When Ge4Si5C3 (Cm) (at 4 GPa) is calculated with r2SCAN (remark: doubtful), the minimum distance from Ge to its nearest neighbors is 1.825 Å and the maximum first-shell bond length around germanium is 2.846 Å.